DFT results

crystal  case  functional  remark  result
amorphous SiO2 with 4.1 OH/nm²  reaction C3H9Si* + H2 → C3H10Si + H* at a full inhibitor layer of hexamethyldisilazane (bound by SiMe3(NHSiMe3) + H* → SiC3H9* + SiC3H11N; 2.8 per nm²), surface cell area 1.45 nm², p = 10 Pa  transition-state theory on r2SCAN+rVV10  this method missed its lab check on layers' densities and losses; one patch of a glass that a learned potential made; the slab has a lower form  Arrhenius Ea of the reaction from the adsorbed state at 250 °C 2.45 eV; log10 of the pre-exponential factor for the reaction from the adsorbed state in s⁻¹ at 250 °C 9.2; log10 of the surface reaction rate constant relative to the adsorbed state, k in s⁻¹, T = 250 °C -14.4; decadic logarithm of the reverse reaction rate constant, k in s⁻¹, at 250 °C -2.9; log10 of the reaction probability at 250 °C -26.3
one Nb atom filling a single Si vacancy in the top atomic layer of the Si-terminated (111) facet of CoSi2  off-site relaxation of Nb  rev-vdW-DF2  -  height of Nb relative to the top atomic plane of the clean surface -2.01 Å; shift of Nb from its lattice site 2.01 Å; distance between Nb and the closest Si atom 2.49 Å; distance between Nb and the closest Co atom 2.58 Å; net Bader charge of Nb 0.91 e; maximum relaxation distance of any host atom 0.36 Å
dimerized Si(100)-(2×1) surface saturated with one H atom per dimer atom  reaction Si-H* + SiH3(NSi2H6) → Si-NSi2H6* + SiH4, 1.18 nm² surface unit cell  optB88-vdW//r2SCAN+rVV10  not checked against measurements  ΔE_rxn (separated reactants → adsorbed products) -0.46 eV; E(separated products) − E(separated reactants) -0.25 eV; reaction energy for desorption of the gaseous product 0.22 eV
slab model of the tetragonal HfO2 (112) surface (P42/nmc, free-standing, 8 cation layers)  bare slab, Miller indices for a 3.6 × 3.6 × 5.2 Å cell  r2SCAN+rVV10  not checked against measurements; it may have no barrier to the lower form; only metastable  mean nearest-neighbor cation–anion distance in cation layer 1 from the face with higher E_vac 2.073 Å; mean nearest-neighbor cation–anion distance in cation layer 2 from the face with higher E_vac 2.132 Å; mean nearest-neighbor cation–anion distance in cation layer 3 from the face with higher E_vac 2.124 Å; mean nearest-neighbor cation–anion distance in cation layer 4 from the face with higher E_vac 2.148 Å; mean nearest-neighbor cation–anion distance in cation layer 5 from the face with higher E_vac 2.151 Å; mean nearest-neighbor cation–anion distance in cation layer 6 from the face with higher E_vac 2.122 Å
Si–H bond breaking by F⁻ attack on Si(GeH3)(SiH3)(OH)-H in water (cluster model for SiGe)  microsolvated by 3 extra waters, 1 mol/L etchant, associative route  ωB97M-V/SMD//B3LYP-D4  this method missed its lab check; no saddle was found, so a constrained structure stands in for it  ΔG_TS2 relative to the free reactants (Si-H breaking, T = 25 °C) 82.9 kJ/mol
gas-phase dissociation Rh(dmae) → Rh + dmae  dmae: 2-dimethylaminoethoxo  ωB97M-V//ωB97X-D3(BJ)  not checked against measurements; a ground state's spin is unsure; spin-contaminated; an atom's spin-orbit lowering may be too small  0 K bond dissociation energy 3.41 eV
HCOOH adsorbed on β-Si3N4(0001) carrying 6.0 F atoms and 6.0 NH groups per square nanometre  molecular adsorption, coverage 0.67 nm⁻²  r2SCAN+rVV10  not checked against measurements  binding energy to the surface (negative if bound) -0.57 eV
Si–N bond cleavage in Si(OH)3-N(CH3)2 (a cluster model of SiCN) by OH⁻ in aqueous solution  microsolvated by 3 extra waters, 1 mol/L etchant, associative route  ωB97M-V/SMD//B3LYP-D4  this method missed its lab check  reactant complex (RC) electronic energy relative to infinitely separated reactants -85.9 kJ/mol; TS1 electronic energy relative to infinitely separated reactants (Si-O bond forming, 2 H transfers) -43.8 kJ/mol; Eel(adduct intermediate) − Eel(separated reactants) -94.4 kJ/mol; TS2 electronic energy (Si-N bond breaks, vs. free reactants) -90.4 kJ/mol; electronic energy change from the isolated reactants to the product complex -131.5 kJ/mol